First-principles data

half-Heusler SnAuSc (100) surface, terminated by a half layer of Au over ScSn, from the bulk band edges by DFT-r2SCAN -> ionization potential (IP) 4.08 eV